{"formula": "W_4 cluster adsorbed on Mo(110)", "case": "lowest-energy isomer identified, without surface reaction", "xc": "r2SCAN+rVV10", "remark": "this method missed its lab check", "E_b = [n E_adatom/slab − E_cluster/slab − (n − 1) E_slab]/n [eV]": 0.59, "energy required to detach a single atom from the cluster onto the bare surface as an isolated adatom [eV]": 1.24, "formation energy per atom relative to the bulk metal [eV]": 1.26, "mean adsorption energy per atom relative to free atoms (positive = exothermic) [eV]": 7.09, "E_frag (2 + 2 atoms, fragments adsorbed) [eV]": 1.37}
{"formula": "SiFI3 adsorbed on Si-terminated t-MoSi2(112)", "xc": "detailed balance with unit sticking on rev-vdW-DF2", "remark": "this method missed its lab check on binding energies; an adsorbate has partly split", "log10 k_des (s⁻¹) at 200 °C": -2.9, "log10 k_des (s⁻¹) at 300 °C": 0.4, "log10 k_des (s⁻¹) at 400 °C": 2.6}
{"formula": "zinc-blende indium(III) arsenide", "xc": "HSE06 (partly with r2SCAN force constants) + 3- and 4-phonon and isotope scattering", "remark": "not checked against measurements", "mean inverse phonon lifetime at 0.5 THz and 300 K [ns⁻¹]": 2.4, "mean inverse phonon lifetime at 1 THz and 300 K [ns⁻¹]": 4.0, "mean inverse phonon lifetime at 1.5 THz and 300 K [ns⁻¹]": 22, "mean inverse phonon lifetime at 2 THz and 300 K [ns⁻¹]": 88}
{"formula": "the gas-phase reaction CH2CCHC(CH2)OH → CH2CCHCCH + H2O", "xc": "ωB97M-V//PBE0-D3(BJ)", "remark": "not checked against measurements", "ΔH_rxn at 298 K [kJ/mol]": 133.1}